G0W0@ωB97X-D3(BJ)//ωB97X-D3(BJ) gives gaseous SiF3(NH2) (name: aminotrifluorosilane) an IE of occupied level 7, numbered from the top with degenerate levels merged of 18.2 eV and an IE of occupied level 8, numbered from the top with degenerate levels merged of 18.6 eV. r2SCAN+rVV10 predicts that TaCl5 adsorbed on the clean GaN(10-10) surface (adsorbed without dissociation, 1.01/nm²) (remark: partly dissociated, with a bond stretched by over 18%) has a Q_Bader(adsorbate), net of -0.31 e and a VL shift upon adsorption of 0.80 eV. r2SCAN meta-GGA gives an isolated 2.97 nm thick (110) slab of cubic AuAl2 [Fm-3m, No. 225] (14 atomic layers thick, [1-10] transport direction, T = 300 K) (remark: not checked against measurements) a ballistic conductance per unit width G/W of 25.1 G₀/nm, a ballistic electrical conductance divided by cross-section area of 0.655 ×10¹⁵ S/m², a (G_bal/A)/(G_bal/A)_bulk of 0.919 and a σ/σ_bulk in the constant relaxation time approximation with τ = τ_bulk of 0.799. HSE06 ΔSCF on r2SCAN+rVV10 geometries predicts that an N atom (in C6H17HfN3; bonded to 2 C and Hf, and to Hf of the surface; N-C 1.38 to 1.47 Å, N-Hf 2.25 Å, N-surface Hf 2.39 Å) of the adsorbed product of the step O-Hf(NMe2)3* + O → O-Hf(NMe2)2(NMeCH2)* + OH (earlier: Hf(NMe2)4 binds at O-H and loses NMe2 as HNMe2) on hydroxylated (-111) surface of monoclinic HfO2 with 2.3 terminal and 2.3 bridging OH groups per nm² (surface coverage 0.76 nm⁻²) (remark: not checked against measurements; the product may have lower forms) has a N 1s XPS chemical shift vs. N bonded to 2 C and one Hf in gaseous tetrakis(dimethylamido)hafnium of 0.72 eV.